Calculated properties

* O-vacancy defect near the SiO2/Si0.5Ge0.5(001) interface, Si0.5Ge0.5 strain-free, at a depth of 3.1 Å in amorphous SiO2 from interface 1, 2-fold coordinated by Si: TASK (remark: one site in one model; shallow levels aren't counted) charge state with the lowest formation energy at every Fermi level in the Si0.5Ge0.5 gap 0.00 e
* Ge on Si's site near the interface of pseudomorphic Si0.5Ge0.5 on Si(001), site with 4 bonded Si neighbours, 7.5 Å into Si from interface 1: TASK (remark: one site in one model; shallow levels aren't counted) charge state with the lowest formation energy at every Fermi level in the Si0.5Ge0.5 gap 0.00 e
* Si dangling bond (backed by one Ge, one O and one Si) with added OH near the interface of HfO2/SiO2 on Si0.5Ge0.5(001) strained to Si, 0.4 Å into the Si0.5Ge0.5 from interface 4, lower (001) face of Si0.5Ge0.5 against SiO2: HISS (remark: one site in one model; shallow levels aren't counted; a lower structure may be missing) charge state with the lowest formation energy at every Fermi level in the Si0.5Ge0.5 gap 0.00 e